formula; symmetry; functional; total spin magnetic moment with spin-orbit coupling [μB per formula unit]
Au3Rh2Ba8; C2/m, #12; r²SCAN; 0.43
OsCsP; P4/nmm, #129; r2SCAN+rVV10; 0.19
PdY6Te2; Pnma, #62; r2SCAN+rVV10; 0.26
AgBiFe2O6(O2); P1; r²SCAN; 2.00